Calculated properties

At the r²SCAN level, Ba2HfRuSiO3 (P4/nmm) shows a formation energy of -2.42 eV per atom.